NiPtAl2 [P4/mmm] by optPBE-vdW (remark: without LO-TO splitting) → highest-frequency Γ mode without LO–TO splitting 320 1/cm